| Crystal | System | Method | Remark | log10 of the rate of passage through the TS in s⁻¹ per free site from the gas-phase reactant at 1 Torr and 25 °C | log10 of the rate of passage through the TS in s⁻¹ per free site from the gas-phase reactant at 1 Torr and 250 °C | log10 of the rate of passage through the TS in s⁻¹ per free site from the gas-phase reactant at 1 Torr and 600 °C |
|---|---|---|---|---|---|---|
| F-covered SiO2(0001) (α-quartz, 9.7 F/nm²) | etch step (*O)2SiF2 + H(g) → (*O)SiHF2 + *O• (H• breaking the Si-O back bond, from the Si side), lateral cell size: 1.44 nm² | transition-state theory on HSE06-D3(BJ)//r²SCAN+rVV10 with a ωB97M-V cluster correction | r2SCAN+rVV10 missed its lab check on barriers; a lower path may exist; semilocal DFT tends to lower or remove radicals' barriers | -39.9 | -20.4 | -10.1 |